{"formula": "Rb2AgAsS4", "sg": "P-1", "xc": "r²SCAN", "modulus of rigidity [GPa]": 8, "Young's modulus (Y) [GPa]": 21}
{"formula": "Zr2TaB6", "sg": "P6/mmm", "xc": "r²SCAN", "modulus of rigidity [GPa]": 230, "Young's modulus (Y) [GPa]": 536}
{"formula": "Sb8S3", "sg": "R-3m", "xc": "r2SCAN+D4", "modulus of rigidity [GPa]": 21, "Young's modulus (Y) [GPa]": 53}
{"formula": "Sc6GeSe5", "sg": "C2/m", "xc": "r²SCAN", "modulus of rigidity [GPa]": 51, "Young's modulus (Y) [GPa]": 126}
{"formula": "Mo2Ir2PtB5", "sg": "Imm2", "xc": "r²SCAN", "modulus of rigidity [GPa]": 156, "Young's modulus (Y) [GPa]": 398}
{"formula": "chalcopyrite CdGeP2", "sg": "I-42d", "xc": "r2SCAN+rVV10", "modulus of rigidity [GPa]": 39, "Young's modulus (Y) [GPa]": 99}
{"formula": "Cu2ScTe3", "sg": "C2/m", "xc": "r²SCAN", "modulus of rigidity [GPa]": 19, "Young's modulus (Y) [GPa]": 49}
{"formula": "Sr16BeZn7P16", "sg": "P1", "xc": "r²SCAN", "modulus of rigidity [GPa]": 28, "Young's modulus (Y) [GPa]": 68}